DFT results

Within r²SCAN, potassium on the strontium site (8-fold site) in beta-distrontium silicate (site fraction 1/8) is found to have a ΔE_sub of 5.05 eV.

Within AM05, tantalum on the niobium site (14-fold site) in Nb6CP2 (C2/m, No. 12) (site fraction 1/18) (remark: doubtful: it includes the strain energy of another functional's geometry) is found to have a ΔE_sub of 0.03 eV.

Within r²SCAN, iridium on the platinum site (site 2 of 4) in Pt8Y3Ca (P3m1, No. 156) (site fraction 1/24) is found to have a ΔE_sub of 0.67 eV.

Antimony on the tin site (site 1 of 2) in Sn3CdTe4 (P4/mmm, No. 123) (site fraction 1/12) was studied in LDA (remark: doubtful: it includes the strain energy of another functional's geometry), where its ΔE_sub equals 0.57 eV.